Computed values

the gas-phase ion-pair formation e⁻ + GaMe(OMe) → Ga(OMe)⁺ + CH3⁻ + e⁻ was studied in r2SCAN-D4//ωB97X-D3(BJ) (remark: not checked against measurements), where its minimum energy thermochemically required for the reaction at 0 K equals 9.99 eV.
the electron-impact fragmentation of Mg(NH2)2 gas into the positive ion Mg(NH2)⁺ and the negative ion NH2⁻ was studied in CCSD(T)//ωB97X-D3(BJ) (remark: not checked against measurements), where its minimum energy thermochemically required for the reaction at 0 K equals 9.99 eV.
Within ωB97M-V//ωB97X-D3(BJ), the electron-induced ion-pair dissociation of gaseous SnF4(C2H4) into C2H4⁺ and SnF4⁻ (remark: not checked against measurements) is found to have a minimum energy thermochemically required for the reaction at 0 K of 8.12 eV.
Within r2SCAN-D4//ωB97X-D3(BJ), the reaction CoF(NH2)(g) + e⁻ → Co(NH2)⁺(g) + F(g) + 2e⁻ (remark: not checked against measurements; an electronic state is unsure) is found to have a minimum energy thermochemically required for the reaction at 0 K of 12.77 eV.
the gas-phase reaction e + ZrCl3(O2CH) → ZrCl3 + O2CH⁺ + 2e with rearrangement of the cation was studied in r2SCAN-D4//ωB97X-D3(BJ) (remark: not checked against measurements), where its minimum energy thermochemically required for the reaction at 0 K equals 12.80 eV.
the formation of the CCl⁺/H⁻ ion pair in electron collisions with free CHCl molecules was studied in ωB97M-V//ωB97X-D3(BJ) (remark: not checked against measurements; a ground state's spin is unsure), where its minimum energy thermochemically required for the reaction at 0 K equals 11.40 eV.
Within ωB97M-V//ωB97X-D3(BJ), dissociative electron attachment to gas-phase TaS yielding S⁻ and Ta (remark: not checked against measurements; unsure, as CCSD(T) disagrees; includes a large, rough spin-orbit shift; a ground state's spin is unsure; an atom's spin-orbit lowering may be too small) is found to have a minimum energy thermochemically required for the reaction at 0 K of 3.10 eV.
Within r2SCAN-D4//ωB97X-D3(BJ), the gas-phase electron-impact dissociative ionization e + C2N2 → CN⁺ + CN + 2e (parent molecule: cyanogen) is found to have a minimum energy thermochemically required for the reaction at 0 K of 19.86 eV.
Within B2GP-PLYP-D3(BJ)//ωB97X-D3(BJ), the gas-phase dissociative ionization e⁻ + InH2(iPr) → InH(iPr)⁺ + H + 2 e⁻ (remark: not checked against measurements) is found to have a minimum energy thermochemically required for the reaction at 0 K of 8.86 eV.
Within r2SCAN-D4//ωB97X-D3(BJ), dissociative electron ionisation of isolated BF(OH) (products: BF, OH⁺, 2 e⁻) (remark: not checked against measurements) is found to have a minimum energy thermochemically required for the reaction at 0 K of 17.34 eV.
the Ti⁻ + I channel of DEA to gaseous TiI was studied in r2SCAN-D4//ωB97X-D3(BJ) (remark: not checked against measurements; includes a large, rough spin-orbit shift), where its minimum energy thermochemically required for the reaction at 0 K equals 2.92 eV.
the reaction SiF2(NH3)(g) + e⁻ → SiF2⁺(g) + NH3(g) + 2e⁻ was studied in r2SCAN-D4//ωB97X-D3(BJ) (remark: not checked against measurements), where its minimum energy thermochemically required for the reaction at 0 K equals 11.18 eV.
the gas-phase dissociative electron attachment e⁻ + NbF5(CO) → NbF5⁻ + CO was studied in r2SCAN-D4//ωB97X-D3(BJ) (remark: not checked against measurements), where its minimum energy thermochemically required for the reaction at 0 K equals -1.20 eV.
Within B2GP-PLYP-D3(BJ)//ωB97X-D3(BJ), the gas-phase dissociative ionization e⁻ + BF2(OH2) → BF(OH2)⁺ + F + 2 e⁻ (remark: not checked against measurements) is found to have a minimum energy thermochemically required for the reaction at 0 K of 12.93 eV.
the Sc⁺ + NH2 + 2e⁻ product channel in the electron ionization of gas-phase Sc(NH2) was studied in CCSD(T)//ωB97X-D3(BJ) (remark: not checked against measurements; spin-contaminated), where its minimum energy thermochemically required for the reaction at 0 K equals 10.35 eV.
the formation of the OsI⁺/I⁻ ion pair in electron collisions with free OsI2 molecules was studied in r2SCAN-D4//ωB97X-D3(BJ) (remark: not checked against measurements), where its minimum energy thermochemically required for the reaction at 0 K equals 8.18 eV.
Within ωB97M-V//ωB97X-D3(BJ), the gas-phase ion-pair formation e⁻ + RuMeCl → RuMe⁺ + Cl⁻ + e⁻ (remark: not checked against measurements; a ground state's spin is unsure) is found to have a minimum energy thermochemically required for the reaction at 0 K of 7.57 eV.
the formation of the SiHI⁺/F⁻ ion pair in electron collisions with free SiHFI molecules was studied in r2SCAN-D4//ωB97X-D3(BJ) (remark: not checked against measurements), where its minimum energy thermochemically required for the reaction at 0 K equals 10.55 eV.
Within B2GP-PLYP-D3(BJ)//ωB97X-D3(BJ), the formation of the ZrCl(OH)⁺/Cl⁻ ion pair in electron collisions with free ZrCl2(OH) molecules (remark: not checked against measurements) is found to have a minimum energy thermochemically required for the reaction at 0 K of 8.57 eV.
Within B2GP-PLYP-D3(BJ)//ωB97X-D3(BJ), the gas-phase dissociative ionization e⁻ + WCp(CO) → WCp + CO⁺ + 2 e⁻ (remark: not checked against measurements; a ground state's spin is unsure; a structure keeps a stray imaginary mode) is found to have a minimum energy thermochemically required for the reaction at 0 K of 16.30 eV.
Within ωB97M-V//ωB97X-D3(BJ), the gas-phase dissociative ionization e⁻ + BCl2(NMe2) → BCl(NMe2) + Cl⁺ + 2 e⁻ (remark: not checked against measurements) is found to have a minimum energy thermochemically required for the reaction at 0 K of 18.23 eV.
Within PBE0-D3(BJ)//ωB97X-D3(BJ), the gas-phase ion-pair formation e⁻ + TeO(OH)2 → Te(OH)2⁺ + O⁻ + e⁻ (remark: not checked against measurements) is found to have a minimum energy thermochemically required for the reaction at 0 K of 10.97 eV.
Within CCSD(T)//ωB97X-D3(BJ), the CrOBr2⁻ + Br dissociation channel of electron attachment to an isolated CrOBr3 molecule (remark: not checked against measurements; some of this molecule's thresholds have a large triples correction) is found to have a minimum energy thermochemically required for the reaction at 0 K of -1.07 eV.
Within r2SCAN-D4//ωB97X-D3(BJ), the formation of the Al(SiH3)⁺/Cl⁻ ion pair in electron collisions with free Al(SiH3)Cl molecules (remark: not checked against measurements) is found to have a minimum energy thermochemically required for the reaction at 0 K of 7.79 eV.